Compound & System & Theory & Remark & Barrier to hop into a neighbouring Mo vacancy [eV] \\
\hline
Ru on Mo's site in amorphous MoN & mean over sites & PBEsol on r2SCAN geometries & not checked against measurements; a learned potential made the glass; sites were chosen for an easy hop of the host's atom & 1.20 \\
Ir atom occupying an Mo site in amorphous MoN & average over sites & PBEsol on r2SCAN geometries & not checked against measurements; a learned potential made the glass; some hops don't start from their lowest state; some hops end in hardly any well; sites were chosen for an easy hop of the host's atom & 1.19 \\
Ir atom occupying an Mo site in amorphous Mo$_{2}$C & average over sites & r2SCAN meta-GGA & not checked against measurements; a learned potential made the glass; sites were chosen for an easy hop of the host's atom & 0.83 \\
Si atom occupying an Mo site in amorphous MoN & average over sites & RPBE on r2SCAN geometries & not checked against measurements; a learned potential made the glass; some hops don't start from their lowest state; sites were chosen for an easy hop of the host's atom & 0.88 \\